{"compound": "Zr2I5Cl", "space_group": "Amm2", "method": "r²SCAN+rVV10 shifted to the HSE06 gap", "index of refraction at 589 nm": 1.90}